Computed values

Within PBEsol, Ag2Au2Sr (space group I4/mmm) is found to have a D(E) averaged from about 0.4 eV below to about 0.4 eV above EF of 0.340 states/eV per atom.

Within HSE06, the point defect B_C in CNTi3Zn (space group P-3m1) (1 of 8 replaced) is found to have a D(E) averaged from about 0.4 eV below to about 0.4 eV above EF of 0.309 states/eV per atom.

The neutral point defect V_Ti in C2N2Nb3Ti (space group R3m) (32-atom supercell) was studied in r²SCAN+SOC, where its D(E) averaged from about 0.4 eV below to about 0.4 eV above EF equals 0.316 states/eV per atom.

Within AM05, a neutral Ti vacancy in La5Ti2O12 (space group C2/m) (38-atom cell) is found to have a D(E) averaged from about 0.4 eV below to about 0.4 eV above EF of 1.032 states/eV per atom.